DFT results

At the r2SCAN level, Fe2SiP [Pmc21, No. 26] (spins ferromagnetic) shows a density of states within about 0.2 eV of the Fermi level of 0.669 states/eV per atom, a spin polarisation near the Fermi level of -58.78 % and a largest spin moment on one atom of 0.976 μB.
According to rev-vdW-DF2, MoReSe4 [Cm, No. 8] (-1.2% uniaxial strain along [100]) has a density of states within about 0.2 eV of the Fermi level of 0.438 states/eV per atom, an energy relative to the unstrained cell of 0.486 meV/atom and a uniaxial stress, positive in tension of -0.537 GPa.
According to r2SCAN, NiRu [R-3m, No. 166] has a density of states within about 0.2 eV of the Fermi level of 1.155 states/eV per atom and a mean Fermi velocity of 4.125 10⁵ m/s.
At the PBEsol level, Hg2CuSn [Fm-3m, No. 225] shows a density of states within about 0.2 eV of the Fermi level of 0.457 states/eV per atom and a mean Fermi velocity of 11.66 10⁵ m/s.
According to PW91, W4NbC5 [I4/mmm, No. 139] has a density of states within about 0.2 eV of the Fermi level of 0.476 states/eV per atom.
At the LDA level, Ti6GaPb [P-6m2, No. 187] (at 2 GPa) (remark: doubtful) shows a density of states within about 0.2 eV of the Fermi level of 0.865 states/eV per atom.
According to PBE, MgZn [R-3m, No. 166] has a density of states within about 0.2 eV of the Fermi level of 0.387 states/eV per atom, a mean Fermi velocity of 11.43 10⁵ m/s and an energy relative to the P63/mmc structure of 76.21 meV/atom.
At the PW91 level, TiVO4 [I-4m2, No. 119] (on the lattice of TiNbO4) shows a density of states within about 0.2 eV of the Fermi level of 0.601 states/eV per atom, a spin polarisation near the Fermi level of 99.89 % and a largest spin moment on one atom of 1.028 μB.
At the PBE level, TiCu [P-6m2] shows a density of states within about 0.2 eV of the Fermi level of 1.170 states/eV per atom, a mean Fermi velocity of 2.693 10⁵ m/s, an elastic constant C11 of 111.7 GPa, an elastic constant C12 of 144.1 GPa, an elastic constant C13 of 73.38 GPa and an elastic constant C33 of 232.4 GPa.
According to LAK, In2NSb [R3m] has a density of states within about 0.2 eV of the Fermi level of 0.287 states/eV per atom.
At the TPSS level, Ru2B3 [P63/mmc] shows a density of states within about 0.2 eV of the Fermi level of 0.205 states/eV per atom.
According to LDA, Ge2ScGaSe5 [P3m1, No. 156] (remark: doubtful) has a density of states within about 0.2 eV of the Fermi level of 0.104 states/eV per atom.